Computed values

InRbGeCl₆ (space group P2₁); r²SCAN; volume per atom 31.7 A^3/atom